{"formula": "orthorhombic Cu3AsS4", "xc": "r2SCAN shifted to the HSE06 gap", "n∞": 3.30, "electronic dielectric constant": 10.9, "optical constant n at 589 nm": 3.33, "static electronic birefringence": 0.067, "optical birefringence at 589 nm": 0.408, "direct absorption edge (α = 1 μm⁻¹) [eV]": 0.97, "experiment": "refractive index 3.12 (enargite, greatest principal value)"}
{"formula": "rubidium aluminum arsenide Rb3Al2As3", "sg": "No. 11", "xc": "r2SCAN+rVV10 shifted to the HSE06 gap", "n∞": 2.57, "electronic dielectric constant": 6.63, "optical constant n at 589 nm": 2.96, "static electronic birefringence": 0.168, "optical birefringence at 589 nm": 0.289, "direct absorption edge (α = 1 μm⁻¹) [eV]": 2.23}
{"formula": "Sr7ZrB6O18", "sg": "No. 148", "xc": "r2SCAN shifted to the HSE06 gap", "n∞": 1.70, "electronic dielectric constant": 2.90, "optical constant n at 589 nm": 1.72, "static electronic birefringence": 0.011, "optical birefringence at 589 nm": 0.011, "Abbe number": 57}
{"formula": "langasite-type Zn3La3Ge2SbO14", "xc": "r2SCAN shifted to the HSE06 gap", "n∞": 1.87, "electronic dielectric constant": 3.50, "optical constant n at 589 nm": 1.90, "static electronic birefringence": 0.014, "optical birefringence at 589 nm": 0.014, "Abbe number": 44}
{"formula": "CuAl5Te8", "sg": "F-43m", "xc": "r2SCAN+rVV10 shifted to the HSE06 gap", "n∞": 3.22, "electronic dielectric constant": 10.3, "optical constant n at 589 nm": 3.49, "direct absorption edge (α = 1 μm⁻¹) [eV]": 1.01, "calculated energy difference ΔE (absorption onset minus band gap) [eV]": 0.20, "direct absorption edge (α = 10 μm⁻¹) [eV]": 2.68}
{"formula": "calcium tin telluride CaSn2Te3", "sg": "No. 71", "xc": "r2SCAN+rVV10 shifted to the HSE06 gap", "n∞": 4.46, "electronic dielectric constant": 19.9, "optical constant n at 589 nm": 4.27, "static electronic birefringence": 1.024, "optical birefringence at 589 nm": 2.372, "direct absorption edge (α = 1 μm⁻¹) [eV]": 1.00}
{"formula": "potassium scandium neptunium telluride K3Sc3NpTe8", "sg": "No. 166", "xc": "r2SCAN+rVV10 shifted to the HSE06 gap", "n∞": 2.72, "electronic dielectric constant": 7.41, "optical constant n at 589 nm": 3.12, "static electronic birefringence": 0.379, "optical birefringence at 589 nm": 0.546, "direct absorption edge (α = 1 μm⁻¹) [eV]": 1.74}
{"formula": "HgNpGe2O8", "sg": "C2/m", "xc": "r2SCAN shifted to the HSE06 gap", "n∞": 1.93, "electronic dielectric constant": 3.72, "optical constant n at 589 nm": 2.00, "static electronic birefringence": 0.087, "optical birefringence at 589 nm": 0.086, "Abbe number": 16}